With r²SCAN, we obtain for a neutral V_Sr center (site 1 of 2) in Al₂HfO₉Sr₃ (P3̄m1) (45 atoms per supercell) a DOS near EF (about ±0.4 eV) of 0.686 states/eV per atom.
With PBEsol, we obtain for the NaP(001) surface (P2₁2₁2₁) (5.0-Å-thick slab) an ionization potential of 2.81 eV.
With PBEsol, we obtain for an As_Bi center in Bi₂O₇Pt₂ pyrochlore (substitution level 1/8) a theoretical maximum bandgap in the neighbourhood of the Fermi energy of 0.620 eV and a theoretical E_LUMO − E_HOMO of 0.620 eV.
With r²SCAN, we obtain for In2GaAlP4 (P-4m2) a theoretical maximum bandgap in the neighbourhood of the Fermi energy of 1.752 eV and a theoretical E_LUMO − E_HOMO of 1.752 eV. In experiments on Al0.25Ga0.25In0.5P (alloy, F-43m), the band gap is 2.25 eV (disordered alloy, at direct-indirect crossover composition).